Computed values

MACE-MPA-0 (machine-learned potential) gives NaMnVF6 (P312, no. 149) a bulk modulus of 39 GPa.
r2SCAN predicts that Rb2SrF2I2 (I4/mmm, no. 139) (fixed Rb2CaF2I2 cell) has a bulk modulus of 30 GPa.
PET-MAD-S 1.6 (machine-learned potential) gives Ba4BiTe2I (I4/mmm, no. 139) a bulk modulus of 26 GPa.
SevenNet-0 (machine-learned potential) gives KScTe2 (P63/mmc, no. 194) a bulk modulus of 24 GPa.
SevenNet-l3i5 (machine-learned potential) gives Fe3ZnCd2 (P4/mmm) a bulk modulus of 120 GPa.
PET-OMat-S (machine-learned potential) gives Li2ThN2 (P-3m1, no. 164) a bulk modulus of 111 GPa.
PBEsol gives GaBN2 (P3m1, no. 156) a bulk modulus of 246 GPa.
PBEsol predicts that Ti2Mo8AlNi (P-1, no. 2) has a bulk modulus of 213 GPa.
SevenNet-l3i5 (machine-learned potential) gives MnFe2PtNi2 (Pmmm) (remark: doubtful: it relaxed to a cell whose proportions differ from the given one's by over 8%) a bulk modulus of 220 GPa.
MACE-MPA-0 (machine-learned potential) gives AuSbO2 (R-3m, no. 166) a bulk modulus of 73 GPa.
MACE-MPA-0 (machine-learned potential) predicts that CdBi2O6 (C2/m) has a bulk modulus of 86 GPa.
PBEsol gives CsRbSrH4 (Cmcm) (on the lattice of CsRbCaH4) a bulk modulus of 26 GPa.
PBEsol gives Fe3TlCd2 (P4/mmm, no. 123) a bulk modulus of 108 GPa.
r2SCAN gives Mn3Pb (P63/mmc) (at 2 GPa) a bulk modulus of 63 GPa.
PET-MAD-S 1.6 (machine-learned potential) gives B2PN (I-42d, no. 122) a bulk modulus of 238 GPa.
PET-OMat-S (machine-learned potential) predicts that Sc5PtAg4 (P4/mmm) has a bulk modulus of 85 GPa.
SevenNet-0 (machine-learned potential) predicts that ordered Sn0.5Ge0.125Si0.375 (Cm, no. 8) has a bulk modulus of 50 GPa.
rVV10 predicts that TaWSSe3 (P-3m1) has a bulk modulus of 51 GPa.
PBEsol predicts that Cs2Ru4As3P (Amm2, no. 38) has a bulk modulus of 38 GPa.
PET-OMAD-S (machine-learned potential) predicts that NbPt5Cu2 (I4/mmm, no. 139) has a bulk modulus of 222 GPa.
PBEsol predicts that FeCoNi4Zn2C2 (I4/mmm) has a bulk modulus of 232 GPa.
MACE-MPA-0 (machine-learned potential) gives TiCu2Al4 (R-3m) a bulk modulus of 114 GPa.
SevenNet-l3i5+D3(BJ) (machine-learned potential) predicts that CrVO4-type GaPO4 (fixed AlPO4 cell) has a bulk modulus of 159 GPa.
MACE-MPA-0 (machine-learned potential) predicts that BaMgAg2Au3 (C2, no. 5) has a bulk modulus of 64 GPa.